First-principles data

According to PBE+D3(BJ), the (11-20) surface of InGaNAs [R3m] (7.4 Å film) has a calculated band gap of 0.22 eV.